Computed values

## MoS2/MoSi2N4 bilayer
HSE06 with r2SCAN's spin-orbit shift results
computed energy gap of MoSi2N4: 2.396 eV
computed energy gap of MoS2: 2.074 eV

## tetragonal NbAs(001)/cubic Ho2O3(100) contact
r2SCAN+rVV10 with HSE06 band edges results
remark: this method failed a lab check: a barrier's change between two metals on one substrate; 4f levels left out
electron injection barrier: 1.93 eV
hole injection barrier: 3.61 eV

## bilayer V2CS2
r2SCAN+rVV10 results
remark: this method failed a lab check: work of separation
interfacial work of separation: 0.404 J/m²

## monoclinic HgCdO2(100)/orthorhombic ScAlN2(010) [wurtzite (10-10)] heterointerface
r2SCAN+rVV10 with HSE06 band edges results
valence band offset Ev(HgCdO2) − Ev(ScAlN2): -1.08 eV
conduction band offset Ec(HgCdO2) − Ec(ScAlN2): -3.44 eV

## monoclinic Al2O3(100)/antifluorite Na2O(110)
r2SCAN+rVV10 results
separation work: 1.22 J/m²
minimum interfacial distance: 1.96 Å
interfacial dipole: 3.53 eV

## interstitial H at the NiSi0.5Ge0.5(010)/Si0.5Ge0.5(001) interface, 1.62·10¹⁴ at./cm²
r²SCAN results
remark: another sort of site lies lower; a nearly equal site gives another shift; the Fermi level reaches a band edge; an idealized interface; this method failed its lab check
electron SBH: 0.57 eV
Schottky barrier height for holes: 0.03 eV

## tetragonal SnO2(101)/orthorhombic BeSiN2(100)
r2SCAN+rVV10 results
separation work: 3.31 J/m²
minimum interfacial distance: 1.60 Å
interfacial dipole: 0.55 eV

## junction between In0.375Al0.375Ga0.25N and In0.25Al0.375Ga0.375N, pseudomorphic on In0.125Ga0.875N(0001)
HSE06+SOC results
conduction band offset Ec(In0.25Al0.375Ga0.375N) − Ec(In0.375Al0.375Ga0.25N): 0.322 eV
computed energy gap of In0.375Al0.375Ga0.25N: 2.505 eV
computed energy gap of In0.25Al0.375Ga0.375N: 2.910 eV